Computed values

Compound & Space group & Functional & Remark & Result \\
\hline
barium strontium tin nitride (BaSr2SnN) & P4/mmm & GGA-PBEsol & without LO-TO splitting & highest zone-center phonon frequency 214 cm-1 \\
ordered In0.8Ga0.2P0.8Sb0.2 & Imm2 & HSE & - & computed smallest direct gap 0.768 eV \\